* artroeite (H₂PbAlO₂F₃), neutral vacancy on the F sublattice (next to 1 Al), 36-site supercell, all Δμ = 0 relative to the elemental phases: MS0 (remark: doubtful: it includes the strain energy of another functional's geometry) E_form 5.81 eV
* SrAg₂GaSn (space group Imm2), neutral Ag-on-Ga antisite, 25-site supercell, all Δμ = 0 relative to the elemental phases: DFT (PBEsol) E_form 0.63 eV
* MgHg₅SeTe₅ (space group P1), neutral vacancy on the Hg sublattice (site 1 of 5), 36-site supercell, all Δμ = 0 relative to the elemental phases: PET-MAD-S 1.6 (machine-learned potential) E_form 1.48 eV
* ScPd2Pb (space group Fm-3m), neutral Sc vacancy, 32-atom cell, from the pure elements: DFT (PBEsol) E_form 2.89 eV